Calculated properties

We ran transition-state theory on r2SCAN+rVV10 on the reaction [C4H7O2]* + Ru(tmm)(CO)3 → [C4H7O2]Ru(tmm)(CO)2* + CO (Ru(tmm)(CO)3 = tricarbonyl(trimethylenemethane)ruthenium) at a full inhibitor layer of butanoic acid (bound by nPrCOOH + OH* → C4H7O2* + H2O; 3.4 per nm²), less one molecule per cell, on a-SiO2 slab with 4.1 surface OH per nm² (1.45 nm² surface unit cell, gas-phase pressure of 10 Pa) (remark: not checked against measurements; an unconfirmed saddle; one patch of a glass that a learned potential made; the slab has a lower form; with estimated vibrations) and found that its log10 of the attempt frequency for reaction from the adsorbed state in s⁻¹ at 250 °C is 12.1 and its log10 k_fwd (k_fwd in s⁻¹, adsorbed reactant) at 250 °C is -4.3.
We ran transition-state theory on r2SCAN+rVV10 on the reaction [C7H5O2]* + MoO2Cl2 → Cl* + [C7H5O2]MoO2Cl at a full inhibitor layer of benzoic acid (bound by PhCOOH + NH2* → C7H5O2* + NH3; 4.3 per nm²) on amorphous Si3N4 with 4.3 NH2 and 4.3 NH per 100 Å² of surface (1.16 nm² surface unit cell, gas-phase pressure of 10 Pa) (remark: not checked against measurements; a higher saddle may lie on the way; its edge-sharing tetrahedra may be unusually reactive; one patch of a glass that a learned potential made; the slab has a lower form; with estimated vibrations) and found that its log10 of the attempt frequency for reaction from the adsorbed state in s⁻¹ at 400 °C is 12.4 and its log10 k_fwd (k_fwd in s⁻¹, adsorbed reactant) at 400 °C is -7.3.